compound; case; functional; remark; mean initial-state O 1s binding-energy shift (of the 7 bonded to 1 In, 1 Ga and 2 Zn, relative to the mean of all) [eV]; mean initial-state O 1s binding-energy shift (of the 3 bonded to 1 In and 3 Zn, relative to the mean of all) [eV]
amorphous InGaZnO₄ quenched at 270 K/ps; 96 O atoms, melt-quench model no. 6, without defects; DFT-r2SCAN; "not checked against measurements; a learned potential made the glass"; 0.29; 0.14